Simulation summary

Formula	Space group	Case	Method	Remark	Surface energy σ [J/m²]
Bi2O2(BO3)	Cmc21, #36	(010) facet	DFT-r2SCAN	perhaps lowered by a distortion	0.51